Calculated properties

When WOBr3 [C2/m] is calculated with r2SCAN+rVV10, the computed band gap is 0.48 eV. When Mg(BF4)F [Cmc2_1] is calculated with r2SCAN+rVV10, the density is 2.32 g/cm³, the energy above competing phases is 46 meV/atom and the cohesive energy is 5.18 eV/atom. When Cs3GaTe3 [P6_3/m] is calculated with PBEsol, harmonic, the lowest optical phonon at Γ (negative if imaginary) by PBEsol is 14 cm⁻¹, the highest phonon at Γ without the LO shift by PBEsol is 239 cm⁻¹, the lowest phonon among the waves that double the cell (negative if imaginary) by PBEsol is 7 cm⁻¹, the most imaginary phonon (negative, or 0 if there is none) by PBEsol is 0 cm⁻¹, the top of the phonon spectrum by PBEsol is 248 cm⁻¹ and the mean phonon frequency by PBEsol is 75 cm⁻¹. When BaCu6P2 [P4/mmm] is calculated with r2SCAN+rVV10, from the Fermi surface, the mean plasma frequency is 4.49 eV. When LiV2ReO9 [P4/n] is calculated with HSE06, the volume is 17.1 Å³/atom. When ThW2Al20 [Fd-3m] is calculated with r2SCAN, the formation energy is -0.15 eV/atom. We ran PBEsol, quasi-harmonic to first order on DyPaN2 [R-3m] and found that its mean linear thermal expansion at 300 K by PBEsol is 6.3 10⁻⁶/K, its mean linear thermal expansion from 300 to 1000 K by PBEsol is 7.3 10⁻⁶/K and its mean Grüneisen parameter at 300 K by PBEsol is 1.50. When KInSnTe4 [Ama2] (temperature: 300) is calculated with Boltzmann equation in PET-MAD, on a structure that the potential relaxed and DFT didn't, the mean lattice thermal conductivity at 300 K by the Boltzmann equation in a learned potential is 0.88 W/(m K), the lattice thermal conductivity in its best direction at 300 K by the Boltzmann equation in a learned potential is 1.86 W/(m K), the lattice thermal conductivity in its worst direction at 300 K by the Boltzmann equation in a learned potential is 0.37 W/(m K), the ratio of the best direction's lattice thermal conductivity to the worst's at 300 K by the Boltzmann equation in a learned potential is 5.04, the mean lattice thermal conductivity with one isotope of each element at 300 K by the Boltzmann equation in a learned potential is 0.89 W/(m K) and the mean width of the phonons, as a share of their frequency, at 300 K by the Boltzmann equation in a learned potential is 4.1 %.